DFT results

SrNiCl6 (space group R-3m) by r2SCANh → volume per atom 25 Å^3/atom